Calculated properties

amorphous CaMgSi2O6, reaction Ca-O + H2O → Ca-OH + H-O of one molecule with one Ca-O bond, at one 2.27 Å bond picked as typical, with the attacked Ca bonded to 6 O, and the leaving O to 1 Si and 2 Ca at angles of 117° and 135° to the bond, in the product by r²SCAN+rVV10 (remark: a learned potential made the glass; other bonds change too; the attacked bond doesn't fully break) => separation between the Ca under attack and the departing O 2.43 Å, distance between the attacked Ca and the O of the molecule 2.36 Å, distance d(O–H) between the molecule's O and the H being transferred 3.39 Å, r(leaving O···transferred H) 1.03 Å